First-principles data

NiAl4 (space group I4/m), (001) surface, 9.7 Å film | EAM (force field) | surface energy 1.22 J/m²